Calculated properties

bct Sn (I4/mmm) / DFT (r2SCAN) / density of states within about 0.2 eV of the Fermi level: 0.520 states/eV per atom / mean Fermi velocity: 15.93 10⁵ m/s
C2 Hf1 Nb1 (I41/amd), with the lattice vectors of HfZrC2 / DFT (r2SCAN) / density of states within about 0.2 eV of the Fermi level: 0.283 states/eV per atom